{"formula": "cubic AlRu", "sg": "Pm-3m, cubic", "case": "cleavage fracture on (310) planes, ruthenium and aluminum in the top layer of each fracture surface, split between planes spaced 0.94 Å apart", "xc": "r2SCAN", "remark": "r2SCAN probably overstates the clean faces' magnetism", "cleavage stress σ at an opening of 1.4 Å (unrelaxed) [GPa]": 22.2, "cleavage stress σ at an opening of 1.9 Å (unrelaxed) [GPa]": 13.2, "cleavage stress σ at an opening of 2.6 Å (unrelaxed) [GPa]": 5.79, "cleavage stress σ at an opening of 3.6 Å (unrelaxed) [GPa]": 1.59}
{"formula": "hexagonal Co", "sg": "P6_3/mmc, hexagonal", "case": "(0001) cleavage with C occupying interstitial sites on the fracture plane, 4.78 C atoms/nm² (1 per 4 primitive surface cells), charge-neutral supercell, cleaved between atomic layers 1.98 Å apart", "xc": "PBEsol", "cleavage stress σ at an opening of 0.25 Å (unrelaxed) [GPa]": 33.4, "cleavage stress σ at an opening of 0.45 Å (unrelaxed) [GPa]": 42.0, "cleavage stress σ at an opening of 0.53 Å (unrelaxed) [GPa]": 42.6, "cleavage stress σ at an opening of 0.65 Å (unrelaxed) [GPa]": 41.6, "cleavage stress σ at an opening of 0.9 Å (unrelaxed) [GPa]": 35.1, "cleavage stress σ at an opening of 1.4 Å (unrelaxed) [GPa]": 18.8}